Calculated properties

crystal, space group, functional, bulk modulus B_0 [GPa]
NiBaSb2, "Cmcm, orthorhombic", r²SCAN+rVV10, 63